crystal  space group  case  functional  remark  result
gallium arsenide (GaAs)  -  $\mathrm{B_{i}}$, using elemental reference phases for the atomic chemical potentials  r²SCAN with HSE06 band edges  a lower state may be missing; not checked against measurements  ΔH$_{f}$ (E$_{F}$ = E$_{VBM}$ + E$_{g}$/2) 4.06 eV; defect charge state q (E$_{F}$ at midgap) 1 e
baddeleyite (zirconium dioxide)  -  $\mathrm{Ru_{Zr}}$, using elemental reference phases for the atomic chemical potentials  r²SCAN with HSE06 band edges  not checked against measurements  ΔH$_{f}$ (E$_{F}$ = E$_{VBM}$ + E$_{g}$/2) 9.10 eV; defect charge state q (E$_{F}$ at midgap) 0.00 e
gallium nitride (GaN)  -  $\mathrm{Sn_{Ga}}$, using elemental reference phases for the atomic chemical potentials  HSE06  not checked against measurements  ΔH$_{f}$ (E$_{F}$ = E$_{VBM}$ + E$_{g}$/2) 1.56 eV; defect charge state q (E$_{F}$ at midgap) 1 e; defect formation energy of the +1 charge state for E$_{F}$ at the valence band edge -0.05 eV
AlSb  F-43m  Be on Al's site, with the pure elements as reservoirs  HSE06  not checked against measurements  ΔH$_{f}$ (E$_{F}$ = E$_{VBM}$ + E$_{g}$/2) 0.52 eV; defect charge state q (E$_{F}$ at midgap) -1 e; defect formation energy of the -1 charge state for E$_{F}$ at the valence band edge 1.40 eV